DFT results

DFT (r2SCAN) run on Sc2Ir5AlB2 (space group P4/mbm) finished: DOS at EF = 0.090 per eV per atom
DFT (r2SCAN) run on TaNbGaB (space group #164) finished: DOS at EF = 0.22 per eV per atom
DFT (r2SCAN) run on LaYIrGe2 (space group #12) finished: DOS at EF = 0.51 per eV per atom
DFT (r2SCAN) run on L10 CoNi finished: DOS at EF = 0.62 per eV per atom
DFT (r2SCAN) run on Co2Pd6Cu (space group #69) finished: DOS at EF = 0.50 per eV per atom
DFT (r2SCAN) run on Lu2Co3Si5 (space group #15) finished: DOS at EF = 0.35 per eV per atom
DFT (r2SCAN) run on Cu5Zn7In (space group #44) finished: DOS at EF = 0.16 per eV per atom
DFT (r2SCAN) run on Pt6B (space group #15) finished: DOS at EF = 0.96 per eV per atom
DFT (r2SCAN) run on LaPd3PtB (space group P6/mmm) finished: DOS at EF = 0.28 per eV per atom
DFT (r2SCAN) run on Sr3OsO6 (space group #2) finished: DOS at EF = 0.20 per eV per atom
DFT (r2SCAN) run on BaPd6O12 (space group C2/m) finished: DOS at EF = 0.34 per eV per atom
DFT (r2SCAN) run on Yb3Pd (space group #62) finished: DOS at EF = 0.89 per eV per atom
DFT (r2SCAN) run on SrIr2B2 (space group #70) finished: DOS at EF = 0.17 per eV per atom
r2SCAN+rVV10 run on Ni5IrSe12 (space group #12) finished: DOS at EF = 0.21 per eV per atom
DFT (r2SCAN) run on La3Pt2B2N3 (space group I4/mmm) finished: DOS at EF = 0.22 per eV per atom
DFT (r2SCAN) run on Sc5Pt4In (space group #123) finished: DOS at EF = 0.55 per eV per atom